Simulation summary

r2SCAN gives orthorhombic AlIrY in Pnma an rms displacement of Y along the a axis at 298 K of 0.081 Å, a root mean square displacement (RMSD) of Y along the crystallographic b axis at 298 K of 0.084 Å, an Y c-axis RMS displacement at 298 K of 0.078 Å, an rms displacement of Ir along the a axis at 298 K of 0.078 Å, a root mean square displacement (RMSD) of Ir along the crystallographic b axis at 298 K of 0.081 Å and an Ir c-axis RMS displacement at 298 K of 0.079 Å.
r2SCAN gives monoclinic La3O24Y13 in C2 (at a temperature of 300 K) a median mean free path of heat carriers of 110 nm, a median vg (heat carriers) of 3.2 km s⁻¹ and a median τph (heat carriers) of 29 ps.
r2SCAN predicts that BaAu2GeS4 in C2221 (at 300 K) has a median mean free path of heat carriers of 14 nm, a median vg (heat carriers) of 1.3 km s⁻¹ and a median τph (heat carriers) of 12 ps.
r²SCAN + spin-orbit coupling predicts that tetragonal Ag2SiTe4Zn in I-42m (remark: The undoped crystal's own electrons and holes change the coefficient by 10 μV/K or more up to 10¹⁸ per cm³ at 600 K and up to 10¹⁹ at 900 K, and the second set's often at heavier doping and lower temperature too. Those values, of which some even have their sign reversed, hang on the gap, and on giving electrons and holes the same relaxation time. r2SCAN usually makes a gap too narrow. HSE06 gives these bands a gap of 0.75 eV) has a 300 K thermoelectric power (TEP) without doping of -318 uV/K, a 600 K thermoelectric power (TEP) without doping of -207 uV/K and a 900 K thermoelectric power (TEP) without doping of -145 uV/K.
r²SCAN+rVV10 predicts that cubic antiperovskite NSbSr3 (at a temperature of 300 K) has a frequency at which the normalised accumulated lattice thermal conductivity for 100 nm crystallites reaches 50% of 77 cm^-1 and a frequency at which the normalised accumulated lattice thermal conductivity for 100 nm crystallites reaches 90% of 310 cm^-1.
HSE06 + spin-orbit coupling predicts that orthorhombic BaCuSTe2Y in Cmcm has a 600 K thermoelectric power (TEP) without doping of -170 uV/K and a 900 K thermoelectric power (TEP) without doping of -129 uV/K.
r²SCAN+U predicts that Ba2CoMoO6 in Fm-3m (at 300 K) has a frequency at which the normalised accumulated lattice thermal conductivity for 100 nm crystallites reaches 50% of 91 cm^-1 and a frequency at which the normalised accumulated lattice thermal conductivity for 100 nm crystallites reaches 90% of 347 cm^-1.
r2SCAN gives tetragonal As2CuO2Y2Zn in P-4m2 an Y-projected ⟨ωph⟩ of 171 cm^-1, a Cu-projected ⟨ωph⟩ of 117 cm^-1, a Zn-projected ⟨ωph⟩ of 141 cm^-1, an As-projected ⟨ωph⟩ of 150 cm^-1 and an O-projected ⟨ωph⟩ of 433 cm^-1.
r2SCAN gives hexagonal GaO3Sc in P6_3cm (remark: signs depend on the cell's orientation) a piezoelectric constant e15 of 0.08 C/m2, a piezoelectric constant e31 of 0.02 C/m2 and a piezoelectric constant e33 of -0.57 C/m2.
r²SCAN+U and HSE06 gives Pb2MnTeO6 in Fm-3m (remark: has imaginary modes) a high-frequency dielectric constant ε∞ of 5.34, a n of 2.31, a refractive index anisotropy (Δn) of 0.000, a sub-gap reflectivity R of 0.157, a high-frequency polarizability α∞ of 18.8 Å³ per formula unit and a highest infrared-active longitudinal optical mode frequency of 701 cm^-1.
r²SCAN+rVV10 gives monoclinic HgOTl in C2/m (at a temperature of 300 K) a third-order force as a percentage of the second-order force for classical thermal displacements of 23, a four-phonon scattering as a percentage of all scattering of heat-carrying phonons of 13 and a coherence contribution to lattice thermal conductivity in percent of 5.
r2SCAN predicts that andalusite (Al2O5Si) has a temperature derivative of the energy gap at 300 K of -0.75 meV/K, a band gap ZPR of -848 meV, an Eg(300 K) − Eg(static lattice) of -943 meV, a temperature-induced bandgap shift from 0 K to 300 K of -95 meV and a mean optical dielectric constant of 2.70.